Calculated properties

the aqueous cleavage of the Si-N bond of Si(NH2)2F-NHSiH3 (a cluster model of silicon nitride) by F⁻, 2 further explicit waters, etchant at 1 mol/L, associative path
functional: ωB97M-V/C-PCM//B3LYP-D4
remark: this method missed its lab check; in ωB97M-V/SMD it lies below a neighboring minimum, so is no barrier from that side
ΔG_TS4 relative to the sum of the isolated reactants (H transfer, T = 25 °C): 54.2 kJ/mol

water-induced Si–Sn bond scission in aqueous SiF3-SnH3 (a molecular model of SiGeSn), extra explicit H2O: 3, medium: pure water, mechanism: associative
functional: PBE0-D3(BJ)/SMD//B3LYP-D4
remark: this method missed its lab check
ΔG_TS4 relative to the sum of the isolated reactants (H transfer, T = 25 °C): 29.9 kJ/mol
Gibbs energy ΔG of the post-reactive complex relative to the reactants at infinite separation (25 °C): -55.5 kJ/mol

the aqueous cleavage of the Si-N bond of Si(NH2)F2-NHSiH3 (a cluster model of silicon nitride) by acid hydrolysis with H3O⁺, 3 further explicit waters, etchant at 1 mol/L, associative path
functional: LC-ωPBE-D3(BJ)/SMD//B3LYP-D4
remark: this method missed its lab check
Gibbs free energy of TS4 (Si–O bond formation) relative to the separated reactants at 25 °C: -13.9 kJ/mol
G(INT4, adduct) − G(separated reactants) at 25 °C: -50.7 kJ/mol
Gibbs energy of the fifth transition state relative to the separated reactants (Si-N breaks and H transfer, 25 °C): -2.8 kJ/mol
Gibbs energy ΔG of the post-reactive complex relative to the reactants at infinite separation (25 °C): -76.3 kJ/mol

the aqueous cleavage of the Si-F bond of SiF3-F by NH3, 3 further explicit waters, etchant at 1 mol/L, associative path
functional: LC-ωPBE-D3(BJ)/SMD//B3LYP-D4
remark: this method missed its lab check
Gibbs energy of the fourth transition state relative to the separated reactants (Si-F breaks and 3 H transfers, 25 °C): 5.5 kJ/mol
Gibbs energy ΔG of the post-reactive complex relative to the reactants at infinite separation (25 °C): -17.7 kJ/mol

the aqueous cleavage of the Ge-Si bond of Ge(SiH3)F2-SiH3 (a cluster model of SiGe) by F⁻, 3 further explicit waters, etchant at 1 mol/L, associative path
functional: ωB97M-V/SMD//B3LYP-D4
remark: this method missed its lab check; in ωB97M-V/SMD it lies below a neighboring minimum, so is no barrier from that side
ΔG_TS4 relative to the sum of the isolated reactants (H transfer, T = 25 °C): 123.9 kJ/mol

aqueous hydrolysis of the Si-N bond of Si(NH2)2F-NHSiH3 (Si3N4 cluster model) assisted by ethylenediamine (EDA), associative pathway, 3 additional explicit waters, etchant concentration 1 mol/L
functional: LC-ωPBE-D3(BJ)/SMD//B3LYP-D4
remark: this method missed its lab check; in ωB97M-V/SMD it lies below a neighboring minimum, so is no barrier from that side
TS4 Gibbs energy ΔG referenced to the separate reactants at 25 °C (Si–N bond rupture): 18.0 kJ/mol

the aqueous cleavage of the Si-N bond of Si(OH)3-NHCH3 (a cluster model of SiCN) by OH⁻, 3 further explicit waters, etchant at 1 mol/L, associative path
functional: ωB97M-V/SMD//B3LYP-D4
remark: this method missed its lab check
TS4 Gibbs energy ΔG referenced to the separate reactants at 25 °C (Si–N bond rupture): -13.5 kJ/mol
Gibbs energy ΔG of the post-reactive complex relative to the reactants at infinite separation (25 °C): -56.9 kJ/mol

Si-Si bond-breaking attack of HF2⁻(aq) on the Si(SiH3)F2-SiH3 cluster model of silicon, associative pathway, 3 additional explicit waters, etchant concentration 1 mol/L
functional: DLPNO-CCSD(T)/CBS//B3LYP-D4 plus ωB97M-V/SMD solvation
remark: this method missed its lab check; in ωB97M-V/SMD it lies below a neighboring minimum, so is no barrier from that side
G(TS4) − G(separated reactants) at 25 °C (TS4 involving 2 H transfers): 33.7 kJ/mol